Computed values

## Mg7HgS6Se2 in P3m1
DFT-r2SCAN results
E_form: -1.4 eV atom⁻¹

## Au2Ni7 in P-31m
DFT (LDA) results
remark: doubtful: it includes the strain energy of another functional's geometry
E_form: 0.2 eV atom⁻¹

## In2AlGaS4 in P1
PET-OMAD-S (machine-learned potential) results
E_form: -0.7 eV atom⁻¹

## AlGa4BP4Sb2 in Cm
r2SCAN+SOC results
remark: doubtful: it includes the strain energy of another functional's geometry
E_form: -0.3 eV atom⁻¹

## PbZn7Se7Te in P3m1
DFT-HSE06 results
E_form: -0.7 eV atom⁻¹

## Zr2SOH2Br2 in Pm
r2SCAN+D3(BJ) results
E_form: -1.7 eV atom⁻¹

## LaO3 in Cmcm
MACE-MPA-0 (machine-learned potential) results
E_form: -2.3 eV atom⁻¹

## ordered Sn0.4Ge0.6S in Immm
PET-OMAD-S (machine-learned potential) results
E_form: -0.3 eV atom⁻¹

## Pt5Sn2 in P4/mmm
DFT-HSE06 results
remark: doubtful: it includes the strain energy of another functional's geometry
E_form: -0.5 eV atom⁻¹

## Mg2Cd3SSe4 in R3m
DFT-r2SCAN results
E_form: -1.0 eV atom⁻¹

## Pt10AlTiP2 in I4/mmm
DFT (LDA) results
remark: doubtful: it includes the strain energy of another functional's geometry
E_form: -0.7 eV atom⁻¹

## FeLaMg2Ba in P4/mmm
DFT-PBEsol results
E_form: 0.1 eV atom⁻¹

## AlFe2Ti in P4/mmm
RPA@PBEsol results
remark: doubtful: it includes the strain energy of another functional's geometry
E_form: -0.3 eV atom⁻¹

## TaLiS3 in Pnma
MACE-MPA-0+D3(BJ) (machine-learned potential) results
E_form: -1.1 eV atom⁻¹

## ReLi2I6 in P-31m
r2SCAN+rVV10 results
remark: not the ground state
E_form: -0.9 eV atom⁻¹

## Ag6Au2Mn in P-1
DFT-HSE06 results
E_form: -0.1 eV atom⁻¹